Computed values

PBEsol predicts that ordered Hf₀.₂Ti₀.₈W in P4/mmm, no. 123 has an elastic constant C33 of 250.5 GPa, an elastic constant C44 of 46.88 GPa, a Poisson's ratio (Hill average) of 0.400, a longitudinal speed of sound in a polycrystal of 4.364 km/s, a transverse speed of sound in a polycrystal of 1.783 km/s and an elastic Debye temperature of 238.6 K.
r2SCAN predicts that tantalum niobium indium boride (TaNbInB) in P3̄m1, no. 164 has an elastic constant C33 of 272.2 GPa, an elastic constant C44 of 114.2 GPa, a Poisson's ratio (Hill average) of 0.246, a longitudinal speed of sound in a polycrystal of 5.364 km/s, a transverse speed of sound in a polycrystal of 3.114 km/s and an elastic Debye temperature of 405.2 K.